Calculations on ordered RbHg₀.₅Cd₀.₅F₃ in I4/m, tetragonal with r²SCAN yield a cell volume per atom of 17.7 Å³ per atom.